Compound, Space group, System, Functional, Remark, Result, experiment
cubic CNb, -, -, r2SCAN meta-GGA, -, lattice constant a 4.482 Å; density 7.742 g/cm³; mean distance to the nearest neighbour 2.241 Å; mean distance from Nb to its 6 nearest neighbours 2.241 Å, "a = 4.469 Å (NaCl type, 293 K), density = 7.788 g/cm³"
N4ScTi3, Pm-3m, -, DFT (PBEsol), -, volume 9.7 Å³ per atom, -
AgNO2, Imm2, "neutral O vacancy, 32-site supercell, all Δμ = 0 relative to the elemental phases", rev-vdW-DF2, -, defect formation energy 2.50 eV, -
NiPd, C2/m, -, EAM (force field), -, lowest optical phonon at the zone centre (negative if imaginary) 85.80 cm⁻¹, -
ordered AlSe0.5S0.5, -, "neutral Al-on-Se antisite in a sheet, 36-site supercell, all Δμ = 0 relative to the elemental phases", PET-OMat-S (machine-learned potential), -, defect formation energy 3.76 eV, -
HfO4W, Cmmm, "(0 1 0) face, 3.5-Å-thick slab", r2SCAN meta-GGA, -, surface energy 1.30 J/m², -
CdCl2, -, 2D sheet, DFT-LDA, -, electron affinity 4.44 eV, -
GeSb2Se2Te2, R3m, "2D sheet, 1L", LAK, doubtful, ionization potential 5.82 eV, -